DFT results

An O atom (bonded to 2 Ga and 1 Zn; 3.88 Å from the defect) at an O vacancy holding one H (charge -1; as H on metal; the missing O was bonded to 2 In and 1 Zn; nearest metals In at 2.0 Å, In at 2.1 Å, Zn at 2.4 Å, Ga at 2.8 Å and Ga at 2.9 Å) in amorphous form of InGaZnO4 was studied in HSE06 on r²SCAN geometries (remark: such values missed their lab check; a learned potential made the glass; metals trap two of the electrons, and in HSE06 such forms are almost never as stable as charge +1), where its nuclear quadrupole coupling constant C_Q of ¹⁷O equals 4.31 MHz.